Calculated properties

Crystal & Symmetry & Method & Result \\
\hline
C10H14O3S2 & #4 & r2SCAN+rVV10 shifted to the HSE06 gap & index of refraction at 29° to the a-axis for a wavelength of 589 nm 1.73; refractive index (589 nm, 23° from c) 1.83; n (E ∥ b, λ = 589 nm) 1.84 \\
CsBiSnBr6 & P312 & r2SCAN shifted to the HSE06 gap+SOC & index of refraction at 589 nm for light polarized perpendicular to the c-axis 2.20; index of refraction along c at a wavelength of 589 nm 2.17 \\
Co2TiO4 & Imma & r2SCAN+U shifted to the HSE06 gap & refractive index along the a axis at 589 nm 2.24; n (E ∥ b, λ = 589 nm) 2.33; index of refraction along c at a wavelength of 589 nm 2.41 \\
SrIrVO6 & #5 & r2SCAN shifted to the HSE06 gap & refractive index at 589 nm nearly parallel to a* 2.27; refractive index (589 nm, 10° from c) 2.87; n (E ∥ b, λ = 589 nm) 3.02 \\
Na3Pu2TiS6 & #12 & r2SCAN shifted to the HSE06 gap & n (E ∥ b, λ = 589 nm) 2.50; refractive index at 589 nm for light polarized nearly perpendicular to the ab plane 2.27; index of refraction at 5° to the a-axis for a wavelength of 589 nm 4.07 \\
RbLiAl2Cl8 & #148 & r2SCAN+rVV10 shifted to the HSE06 gap & index of refraction at 589 nm for light polarized perpendicular to the c-axis 1.69; index of refraction along c at a wavelength of 589 nm 1.68 \\
Li4TlSbO6 & C2 & r2SCAN shifted to the HSE06 gap & refractive index at 589 nm for light polarized nearly perpendicular to the ab plane 1.91; index of refraction at 5° to the a-axis for a wavelength of 589 nm 1.97; n (E ∥ b, λ = 589 nm) 1.98 \\
TlBaNpS4 & #107 & r2SCAN+rVV10 shifted to the HSE06 gap & index of refraction at 589 nm for light polarized perpendicular to the c-axis 2.92; index of refraction along c at a wavelength of 589 nm 3.15 \\
BaCdF4 & Cmc21 & r2SCAN shifted to the HSE06 gap & refractive index along the a axis at 589 nm 1.54; n (E ∥ b, λ = 589 nm) 1.53; index of refraction along c at a wavelength of 589 nm 1.53 \\
Na2CaUS4 & #119 & r2SCAN shifted to the HSE06 gap & index of refraction at 589 nm for light polarized perpendicular to the c-axis 2.26; index of refraction along c at a wavelength of 589 nm 2.24 \\
BaFeCd2H8 & #164 & r2SCAN shifted to the HSE06 gap & index of refraction at 589 nm for light polarized perpendicular to the c-axis 2.25; index of refraction along c at a wavelength of 589 nm 2.26 \\
RbPaWO6 & #74 & r2SCAN shifted to the HSE06 gap & refractive index along the a axis at 589 nm 2.08; n (E ∥ b, λ = 589 nm) 2.10; index of refraction along c at a wavelength of 589 nm 2.10 \\
Sr3CrN4 & Pmn21 & r2SCAN shifted to the HSE06 gap & refractive index along the a axis at 589 nm 2.59; n (E ∥ b, λ = 589 nm) 2.63; index of refraction along c at a wavelength of 589 nm 2.51 \\
Sr2YbMoO6 & #14 & r2SCAN+U shifted to the HSE06 gap & refractive index at 589 nm for light polarized nearly perpendicular to the ab plane 1.67; index of refraction at 3° to the a-axis for a wavelength of 589 nm 2.01; n (E ∥ b, λ = 589 nm) 2.07 \\
CsCoBr3 & #12 & r2SCAN+U+rVV10 shifted to the HSE06 gap & refractive index (589 nm, 48° from c) 1.78; index of refraction at 36° to the a-axis for a wavelength of 589 nm 1.81; n (E ∥ b, λ = 589 nm) 1.86 \\
CsIn2TiCl6 & #12 & r2SCAN+U+rVV10 shifted to the HSE06 gap & refractive index (589 nm, 18° from c) 1.93; n (E ∥ b, λ = 589 nm) 1.95; index of refraction at 41° to the a-axis for a wavelength of 589 nm 1.98 \\